First-principles data

- YSc3Ni4 [R-3m]: r2SCAN density 5.75 g/cm³, energy above competing phases 33 meV/atom, cohesive energy 4.76 eV/atom, states at Fermi level 0.64 per eV per atom
- Ca2PdGa3 [Cm]: Meep, on r2SCAN wire-grid extinction ratio at 248 nm 19.1 dB, wire-grid transmittance at 248 nm 43 %
- KSn4Se8 [R-3m]: r2SCAN+rVV10 volume 32 Å³/atom
- Lu3Se2S2 [C2/m], (201) facet: r2SCAN+rVV10 work function 3.5 eV
- TbZnSn [P63/mmc]: r2SCAN, from the optical spectrum plasma energy of the free electrons 2.32 eV
- orthorhombic InS, (110) facet: r2SCAN+rVV10 (remark: perhaps lowered by a distortion) surface energy 0.7 J/m2
- Y2Os3B5 [C2]: r2SCAN volume 14 Å³/atom
- Y3Ge3Si2 [Fdd2]: r2SCAN shear modulus 57 GPa, Young's modulus 140 GPa
- BaNiO3 [P63cm], temperature: 300, grain: 20, mass of: Ba, mass: 24.0: Boltzmann equation in r2SCAN, with Ba's mass set to 24 mean lattice thermal conductivity in grains of 20 nm at 300 K by the Boltzmann equation in r2SCAN, with one element's mass changed 7.03 W/(m K)
- Tm2Fe17C3 [R-3m], (11-20) facet: r2SCAN surface energy 2.2 J/m2
- CuAu-I-type MnPd: r2SCAN spin polarisation of the current, negative for the minority spin 0.00 %, lowest plasma frequency of any direction 2.53 eV, highest plasma frequency of any direction 2.90 eV, resistivity times mean free path 41.3 10⁻¹⁶ Ω m², resistivity times mean free path, along the best axis 37.9 10⁻¹⁶ Ω m², resistivity times mean free path, along the worst axis 50.4 10⁻¹⁶ Ω m²
- Ba2SmCu4O8 [Cmmm]: r2SCAN shear modulus 50 GPa, Young's modulus 132 GPa
- TmScIn [P63/mmc], (10-12) facet: r2SCAN work function 3.6 eV
- Ga2SnTe [I-42d]: r2SCAN+rVV10, harmonic lowest phonon among the waves that double the cell (negative if imaginary) by r2SCAN 37 cm⁻¹, highest phonon at Γ without the LO shift by r2SCAN 245 cm⁻¹, lowest optical phonon at Γ (negative if imaginary) by r2SCAN 48 cm⁻¹, mean phonon frequency by r2SCAN 134 cm⁻¹, zero-point energy by r2SCAN 24.9 meV per atom, ratio of the lowest phonon gap's upper edge to its lower (1 if there is no gap) by r2SCAN 1.1
- ZrVO4 [P2/c]: Boltzmann equation in r2SCAN (remark: without scattering by spins) ratio of the best direction's lattice thermal conductivity to the worst's at 300 K by the Boltzmann equation in r2SCAN 1.71, lattice thermal conductivity in its worst direction at 300 K by the Boltzmann equation in r2SCAN 6.31 W/(m K), mean lattice thermal conductivity at 300 K by the Boltzmann equation in r2SCAN 8.77 W/(m K)
- LiRhSnO4 [Imma], (010) facet: r2SCAN surface energy 1.3 J/m2
- Sr3Ag2O6 [I4/mmm]: HSE06 (remark: the magnetic order is undecided) magnetic moment 0.0 μB/atom
- MnNi2 [I41/amd]: r2SCAN density 8.30 g/cm³, energy above competing phases 41 meV/atom, cohesive energy 4.35 eV/atom, states at Fermi level 0.51 per eV per atom
- SrSc2Se4 [Fd-3m]: DD-r2SCANH with spin-orbit coupling excess of the least direct gap over the band gap by DD-r2SCANH 0.00 eV
- NaGaTeO5 [C2/c], gap: HSE06, wavelength: 589, thickness: 500: r2SCAN with independent particles and HSE06's gap, where absorption reaches 1 per μm (remark: 0.67 eV above the gap) photon energy at which absorption reaches 1 per μm 4.51 eV
- LiMnHfSe4 [Imma]: Boltzmann equation in r2SCAN share of the lattice thermal conductivity that is tunnelling between modes at 300 K by the Boltzmann equation in r2SCAN 8.97 %, mean width of the phonons, as a share of their frequency, in r2SCAN at 300 K 4.4 %
- MgBeGe2As4 [I-4]: HSE06 calculated least direct gap 1.51 eV, density 4.48 g/cm³, energy above competing phases 46 meV/atom
- Li2Y4InGe4 [C2/m], (001) facet: r2SCAN surface energy 0.9 J/m2
- CaLa2SnO6 [R-3]: r2SCANh electronic permittivity 3.97, lowest optical vibration at Γ 92 cm⁻¹, highest vibration at Γ, with the longitudinal shift 663 cm⁻¹
- alpha-MoGe2: vdW-DF-cx density 8.58 g/cm³, energy above competing phases -122 meV/atom, states at Fermi level 0.13 per eV per atom [expt.: MoGe2 (β, MoSi2 type, I4/mmm): density 8.91 g/cm³ (calculated from X-ray cell)]
- Hf4NbN4 [I4/m]: Ziman's formula (on r2SCAN's electron-phonon coupling, with PBEsol's spin-orbit correction) rise of the phonon-limited resistivity with temperature at 300 K in r2SCAN, with any correction for spin-orbit coupling 0.423 % per K
- Bi2OSe2 [P4/nmm], temperature: 900, bands: hse06, carriers: holes, doping: 19: perturbation theory (r2SCAN) electronic permittivity, as AMSET was given it 16.7
- BaTeO3 [P21/m]: B3LYP magnetic moment 0.0 μB/atom
- Na3SbO4 [P2/c], (10-1) surface: r2SCAN+rVV10 surface energy 0.8 J/m2
- Zr12Tl3Sn [Pmmm], (111) facet: r2SCAN work function 3.7 eV
- Sr2V3O9 [Cc]: Meep, on r2SCAN+U with the gap of HSE06 wire-grid extinction ratio at 365 nm 0.1 dB, wire-grid transmittance at 365 nm 96 %
- LiCd6 [P4/mmm]: r2SCAN density 7.42 g/cm³, energy above competing phases 34 meV/atom, cohesive energy 1.22 eV/atom, states at Fermi level 0.30 per eV per atom